Calculated properties

crystal  system  functional  remark  result
amorphous SiO₂ surface with an OH density of 4.1 nm⁻²  reaction [C2F3O2]* + Hf(NMe2)4 → NMe2* + [C2F3O2]Hf(NMe2)3 (Hf(NMe2)4 = tetrakis(dimethylamido)hafnium) at a full inhibitor layer of CF3COOH (bound by CF3COOH + OH* → C2O2F3* + H2O; 3.4 per nm²), surface cell area 1.45 nm², p = 10 Pa  transition-state theory on HSE06-D3(BJ)//r2SCAN+rVV10  not checked against measurements; a higher saddle may lie on the way; from a constrained structure, not a true saddle; one patch of a glass that a learned potential made; the by-product is still bonded; the slab has a lower form; with estimated vibrations  log10(k_−1/s⁻¹) for the reverse step at 250 °C 8.3
amorphous HfO₂ surface with an OH density of 6.7 nm⁻²  reaction HfCl4 → HfCl3* + Cl* at a full inhibitor layer of butylamine (bound by BuNH2 + OH* → C4H10N* + H2O; 4.2 per nm²), surface cell area 1.19 nm², p = 10 Pa  transition-state theory on ωB97M-V//r2SCAN+rVV10  not checked against measurements; from a constrained structure, not a true saddle; one patch of a glass that a learned potential made; other bonds change too; with estimated vibrations  log10(k_−1/s⁻¹) for the reverse step at 250 °C 6.2; lg(rf / s⁻¹) per site, reverse reaction excluded, T = 250 °C 4.1